Q: What does DFT (PBEsol) give for a neutral Ge-site vacancy (site 4 of 14) in ordered Ge₀.₈₇₅Si₀.₁₂₅ [#6] (silicon-rich, 32 atoms/cell) (remark: doubtful)?
A: The formation energy is 2.12 eV.